DFT results

1. (10-10)-oriented AuIn surface (space group P6_3/mmc), 11.2 Å slab: DFT (r2SCAN) specific surface energy 0.66 J m-2
2. MgScAu4Zn2 (space group R-3m), Au_Zn⁰, supercell size: 32 atoms, reference: pure elements: MACE-MPA-0 (machine-learned potential) energy of formation -0.02 eV